Simulation summary

[r²SCAN+rVV10] bare W(110), tricarbonyl(cycloheptatriene)molybdenum adsorbed on a full inhibitor layer of ethanol (bound by EtOH → C2H5O* + ½ H2; 6.7 per nm²), less one molecule per cell,, 1.48 nm² cell (remark: not checked against measurements; it binds more strongly between the inhibitors; the reference layer relaxed to a lower form): molecular E_ads, negative for exothermic adsorption = -0.53 eV
[transition-state theory on optB88-vdW//r²SCAN+rVV10] bare Ru(0001), reaction Ru(acac)3 → C15H20O6Ru* + H* (by C-H scission; Ru(acac)3 = tris(acetylacetonato)ruthenium) at a full inhibitor layer of aniline (bound by aniline → C6H6N* + ½ H2; 1.9 per nm²), 1.57 nm² cell, gas at 10 Pa (remark: not checked against measurements; assumes that the H is carried off; from a constrained structure, not a true saddle; the top may be a constrained point on the way into the layer; with estimated vibrations): log10 of the net turnover frequency in s⁻¹ at 150 °C, neglecting competing reactions = 3.7, log10 of the net turnover frequency in s⁻¹ at 250 °C, neglecting competing reactions = 1.9, log10 of the net turnover frequency in s⁻¹ at 350 °C, neglecting competing reactions = 0.6